{"formula": "ordered CrICl₀.₅Br₁.₅", "case": "2D sheet, +0.5% biaxial strain in its plane", "xc": "GGA-PBE", "remark": "doubtful", "ionization potential [eV]": 6.24}
{"formula": "ordered Ge₀.₅Si₂.₅N₄", "sg": "Pm, no. 6", "case": "-0.8% biaxial strain in the (010) plane", "xc": "GFN1-xTB (tight binding)", "E(ε) − E(0) [meV atom⁻¹]": 1.791, "average of the two in-plane principal stresses (tension taken as positive) [GPa]": -3.119}
{"formula": "cubic perovskite SrNbO₃", "sg": "Pm3̄m, no. 221", "xc": "LDA+SOC", "remark": "doubtful", "electronic DOS in a window of about ±0.2 eV centered on the Fermi energy [states/eV per atom]": 0.248}
{"formula": "Ba₃BPO₇", "sg": "P6₃mc, no. 186", "xc": "HSE06@PBE", "theoretical smallest direct gap [eV]": 5.112}
{"formula": "HfZrSnS₆", "sg": "P3m1, no. 156", "case": "at 6 GPa", "xc": "GGA-PBE", "unit cell dimension a [Å]": 4.398, "cell length c [Å]": 10.88, "crystal density [g/cc]": 5.292, "mean distance to the closest neighbouring atom [Å]": 2.593, "shortest Sn–X distance (X in the first shell) [Å]": 2.785, "distance from tin to the furthest atom in its first coordination sphere [Å]": 2.803}
{"formula": "Ta₂O₅ (tantala)", "sg": "Pmmn, no. 59", "case": "+2% biaxial strain in the (100) plane", "experiment": "unstrained Ta2O5 (phase not stated): density 8.2 g/cm³ (given as specific gravity)", "xc": "GGA-PBEsol", "unit cell dimension a [Å]": 3.786, "unit cell dimension b [Å]": 13.28, "cell length c [Å]": 3.944, "crystal density [g/cc]": 7.404, "mean distance to the closest neighbouring atom [Å]": 1.903, "shortest Ta–X distance (X in the first shell) [Å]": 1.860}
{"formula": "ordered In₀.₂₅Sc₀.₇₅N", "sg": "P6̄m2, no. 187", "xc": "r2SCAN+D3(BJ)", "conduction-band effective mass [m_e]": 0.29}
{"formula": "WGe₂ (tungsten digermanide)", "sg": "I4/mmm, no. 139", "xc": "GGA-PBEsol", "remark": "without LO-TO splitting", "top zone-centre optical mode [cm⁻¹]": 269}
{"formula": "CaAuAs", "sg": "P6₃/mmc, no. 194", "xc": "r²SCAN", "V/N [Å3/atom]": 22.5}
{"formula": "AlPO₄ (aluminium phosphate)", "sg": "P2₁, no. 4", "case": "-1.5% biaxial strain in the (010) plane", "experiment": "unstrained AlPO4 (berlinite (α-quartz type), P3121): density 2.618 g/cm³ (298 K, X-ray diffraction)", "xc": "GGA-PBE", "unit cell dimension a [Å]": 5.010, "unit cell dimension b [Å]": 8.498, "cell length c [Å]": 5.085, "crystal density [g/cc]": 2.149, "mean distance to the closest neighbouring atom [Å]": 1.573, "shortest Al–X distance (X in the first shell) [Å]": 1.743}
{"formula": "PbSnS₂", "sg": "R3̄m, no. 166", "case": "on the lattice of PbSnSe2", "xc": "GGA-PBE", "lowest zone-centre optic mode frequency (negative when imaginary) [cm⁻¹]": -96.48}
{"formula": "ordered Hg₀.₅Zn₀.₅S", "sg": "P3m1, no. 156", "case": "-1.5% uniaxial strain along [11-20]", "xc": "Stillinger-Weber (force field)", "lowest zone-centre optic mode frequency (negative when imaginary) [cm⁻¹]": 73.49}